According to HSE06, a (1 1 0) slab of TiPdAu (I4mm) (9.4 Å thick) has a density of states within about 0.2 eV of the Fermi energy of 0.454 states/eV per atom.

At the HSE06 level, a (1 0 1) slab of Cu2PSe4 (I-42m) (14.5 Å thick) shows a density of states within about 0.2 eV of the Fermi energy of 0.631 states/eV per atom.

At the r2SCAN level, Sr4S3 (R-3m) shows a density of states within about 0.2 eV of the Fermi energy of 0.230 states/eV per atom.

According to r2SCAN+rVV10, V4W3Cr (P4/mmm) has a density of states within about 0.2 eV of the Fermi energy of 0.864 states/eV per atom.

According to PBEsol, a (1 1 0) slab of Y4NbN5 (I4) (10.6 Å thick) has a density of states within about 0.2 eV of the Fermi energy of 0.333 states/eV per atom.

At the PBEsol level, a (1 1 0) slab of half-Heusler MgCuSb (10.9 Å thick) shows a density of states within about 0.2 eV of the Fermi energy of 0.182 states/eV per atom.

At the r2SCAN level, the (001) surface of BaPdSi (P213) (6.6 Å film) shows a density of states within about 0.2 eV of the Fermi energy of 0.512 states/eV per atom.

According to PBEsol, a (1 0 0) slab of HfPd2Si2 (I4/mmm) (5.8 Å thick) has a density of states within about 0.2 eV of the Fermi energy of 0.662 states/eV per atom.

According to HISS, a (1 1 1) slab of Mn3Ir (Pm-3m) (4.1 Å thick) has a density of states within about 0.2 eV of the Fermi energy of 0.403 states/eV per atom, a spin polarization near the Fermi level of -30.61 % and a maximum local spin moment of 4.026 μB.

At the r2SCAN level, a nanosheet of PdNb2S2Se4 (C2/m) (1 layer thick) shows a density of states within about 0.2 eV of the Fermi energy of 0.158 states/eV per atom.

According to HSE06, a (10-10) film of Y3PSe2 (about 14 Å thick ({211} on the underlying cubic axes), with La for the outermost Y) has a density of states within about 0.2 eV of the Fermi energy of 0.308 states/eV per atom.

At the PBEsol level, the (11-20) surface of Pd2Ni2AgIn5 (P3m1) (8.8 Å film) shows a density of states within about 0.2 eV of the Fermi energy of 0.562 states/eV per atom.

At the PBEsol level, the (10-10) surface of SrRh2 (P63/mmc) (14.0 Å film) shows a density of states within about 0.2 eV of the Fermi energy of 1.130 states/eV per atom.

According to r2SCAN+D3(BJ)-ATM, Sc4AuGa3 (P4/mmm) has a density of states within about 0.2 eV of the Fermi energy of 0.634 states/eV per atom.

At the r2SCAN level, Ti3Co2Cu (P4/mmm) shows a density of states within about 0.2 eV of the Fermi energy of 0.727 states/eV per atom, a spin polarization near the Fermi level of 30.28 % and a maximum local spin moment of 1.299 μB.

At the optB88-vdW level, a (101) slab of Mg2PdSn2 (roughly 9 angstroms thick, using the ordered phase's crystallographic axes) shows a density of states within about 0.2 eV of the Fermi energy of 0.227 states/eV per atom.

According to PBEsol, a (1 1 0) slab of TiPdZn2 (F-43m) (6.5 Å thick) has a density of states within about 0.2 eV of the Fermi energy of 0.895 states/eV per atom.

According to HSE06, a (0 0 1) slab of perovskite CaRuO3 (7.9 Å thick) has a density of states within about 0.2 eV of the Fermi energy of 0.105 states/eV per atom and a spin polarization near the Fermi level of -100 %.

At the vdW-DF-C09 level, a (1 1 0) slab of IrIn3 (Pnma) (5.5 Å thick) shows a density of states within about 0.2 eV of the Fermi energy of 0.443 states/eV per atom.

At the N12 level, a (0 1 0) slab of BaPtZn3 (Cmc2_1) (18.0 Å thick) shows a density of states within about 0.2 eV of the Fermi energy of 0.512 states/eV per atom.

According to HSE12, a (11-20) slab of La2PtAl (R3m) (6.8 Å thick) has a density of states within about 0.2 eV of the Fermi energy of 0.614 states/eV per atom.

According to LDA, a (1 1 0) slab of tetragonal GeP (10.0 Å thick) has a density of states within about 0.2 eV of the Fermi energy of 0.358 states/eV per atom.

At the PBEsol+SOC level, a (1 1 0) slab of MgTaRh2 (P4/mmm) (4.3 Å thick) shows a density of states within about 0.2 eV of the Fermi energy of 0.775 states/eV per atom.

According to PBEsol, a (11-20) slab of ScHfN (P3m1) (4.8 Å thick) has a density of states within about 0.2 eV of the Fermi energy of 1.162 states/eV per atom.